Task: estimate the PBEsol result for TaPt2Ag (I4/mmm).
Answer: Debye temperature from elastic wave velocities 306.7 K

Q: What does PBEsol give for Na3TlI4 (Cmmm, #65)?
A: The Debye temperature from elastic wave velocities is 133.5 K.

Task: estimate the PBEsol result for SrY2Te4 (P2/m, #10).
Answer: Debye temperature from elastic wave velocities 200.0 K

Q: What does rev-vdW-DF2 give for silver metaborate (I-42d, #122)?
A: The Debye temperature from elastic wave velocities is 554.3 K.

Task: estimate the GFN1-xTB (tight binding) result for SnSi5 (Imm2).
Answer: Debye temperature from elastic wave velocities 418.8 K

Q: What does PBEsol give for TaZrTi2N4 (Pmm2, #25)?
A: The Debye temperature from elastic wave velocities is 648.9 K.

Task: estimate the HSE06 result for Au4AgIn (C2/m).
Answer: Debye temperature from elastic wave velocities 155.9 K

Task: estimate the LDA result for InAlPSb (P-4m2).
Answer: Debye temperature from elastic wave velocities 290.2 K

Q: What does PBEsol give for TiVC (Cm)?
A: The Debye temperature from elastic wave velocities is 629.1 K.

Q: What does PBEsol give for MgAg2GeS4 (I-42m, #121)?
A: The Debye temperature from elastic wave velocities is 242.9 K.

Task: estimate the PBEsol+D3(BJ) result for NaTlS (P3m1, #156).
Answer: Debye temperature from elastic wave velocities 158.4 K

Task: estimate the PBEsol result for Zn4SSe2Te (Cmmm, #65).
Answer: Debye temperature from elastic wave velocities 284.6 K

Task: estimate the LDA result for CuGa3P2Se2 (P-4m2, #115).
Answer: Debye temperature from elastic wave velocities 347.5 K

Task: estimate the PBEsol result for Sc2InAlN4 (R-3m).
Answer: Debye temperature from elastic wave velocities 708.3 K

Task: estimate the PBEsol+D3 result for RbPbSbCl6 (P312, #149) (remark: doubtful: it relaxed to a cell whose proportions differ from the given one's by over 8%).
Answer: Debye temperature from elastic wave velocities 100.4 K

Task: estimate the PBEsol result for PtCu2Al4 (Cmmm, #65).
Answer: Debye temperature from elastic wave velocities 434.6 K

Task: estimate the PBEsol result for KNa2As (R3m, #160).
Answer: Debye temperature from elastic wave velocities 214.3 K

Q: What does PBEsol give for PbGaAlS4 (P4/nbm)?
A: The Debye temperature from elastic wave velocities is 264.8 K.

Q: What does PBEsol give for InGa2BSb4 (R3m, #160)?
A: The Debye temperature from elastic wave velocities is 248.2 K.

Task: estimate the vdW-DF3-opt2 result for ordered AgI0.75Cl0.25 (Pm-3m, #221).
Answer: Debye temperature from elastic wave velocities 153.3 K

Q: What does PBEsol give for Y2PdCd (P4/mmm)?
A: The Debye temperature from elastic wave velocities is 239.1 K.

Q: What does N12 give for Pd2PtCu (P4/mmm, #123)?
A: The Debye temperature from elastic wave velocities is 284.2 K.

Q: What does PBEsol give for NbRh2Hg (I4/mmm)?
A: The Debye temperature from elastic wave velocities is 342.4 K.

Task: estimate the HSE06 result for Na2SnGeCl6 (R3).
Answer: Debye temperature from elastic wave velocities 127.9 K

Task: estimate the PBEsol result for ordered Sn0.25Si0.75O2 (P2/m, #10).
Answer: Debye temperature from elastic wave velocities 891.3 K

Q: What does PBEsol give for BaZnOTe (P63mc, #186)?
A: The Debye temperature from elastic wave velocities is 228.9 K.

Task: estimate the optB88-vdW result for RbIrS2 (R-3m, #166).
Answer: Debye temperature from elastic wave velocities 303.6 K

Q: What does PET-OMAD-S (machine-learned potential) give for In3GaAl2Sb6 (Pmm2)?
A: The Debye temperature from elastic wave velocities is 221.9 K.

Q: What does HISS give for SrPtSb2 (Cmmm)?
A: The Debye temperature from elastic wave velocities is 193.8 K.

Task: estimate the PBEsol result for MgScGaO4 (Imma, #74).
Answer: Debye temperature from elastic wave velocities 666.2 K

Task: estimate the PBEsol result for LaNi2PC (Cmcm).
Answer: Debye temperature from elastic wave velocities 453.5 K

Task: estimate the LDA result for HgSc2Se4 (P-42m, #111).
Answer: Debye temperature from elastic wave velocities 141.9 K